DFT results

HSE06 on r2SCAN geometries run on low-density a-InGaZnO4 model with ρ = 4.75 g·cm⁻³, Ga atom (bonded to 5 O at 1.85 to 2.06 Å), defect-free, melt-quenched sample 7 (remark: such values missed their lab check; a learned potential made the glass) finished: gallium-71 quadrupolar coupling C_Q = 8.4 MHz